formula & space group & theory & mean electronic relative permittivity & long-wavelength refractive index (mean over directions) \\
\hline
HfZrTi$_2$O$_8$ & P2, monoclinic & DFT-PBE & 5.824 & 2.413 \\